DFT results

Q: What does ωB97M-V//ωB97X-D3(BJ) give for gaseous Rh(dmae) (name: (2-dimethylaminoethoxo)rhodium) (remark: a ground state's spin is unsure; spin-contaminated)?
A: The Rh 4d component of the MO emptied upon vertical ionization is 81 %, the O 2p component of the MO emptied upon vertical ionization is 5 %, the N 2p component of the MO emptied upon vertical ionization is 5 %, the Rh 5s component of the MO emptied upon vertical ionization is 4 % and the root-mean-square orbital radius r_rms of the electron removed by vertical ionization is 1.3 Å.

Q: What does ωB97M-V//ωB97X-D3(BJ) give for gaseous RhF(CO)3 (name: tricarbonylfluororhodium)?
A: The Rh 4d component of the MO emptied upon vertical ionization is 81 %, the Rh 5s component of the MO emptied upon vertical ionization is 12 % and the root-mean-square orbital radius r_rms of the electron removed by vertical ionization is 1.2 Å.